Simulation summary

HSE gives triclinic AlGaSe3TeZn (space group P1, triclinic) (remark: doubtful) an electron effective mass of 0.19 mₑ.
MVS gives pyrochlore calcium pyrotantalate an electron effective mass of 0.72 mₑ.